Calculated properties

Task: estimate the r2SCAN+rVV10 result for an MFM capacitor at V = 0 (film: Pca21 Hf0.5Zr0.5O2 (001), both electrodes: Mo (110)) (8 cation planes thick, ordered alloy, bcc Mo strained to fit the film, single domain, polarization counted from cubic fluorite, with In in place of all the outermost cations and 1/2 O removed for each outermost cation at its top interface, polarized toward the top interface, planes counted from the interface that the polarization points away from) (remark: not checked against measurements; an interface reacted).
Answer: mean cation Bader charge in cation plane 1 2.46 e, mean cation Bader charge in cation plane 2 2.67 e, mean cation Bader charge in cation plane 3 2.67 e, mean cation Bader charge in cation plane 4 2.67 e, mean cation Bader charge in cation plane 5 2.67 e and mean cation Bader charge in cation plane 6 2.67 e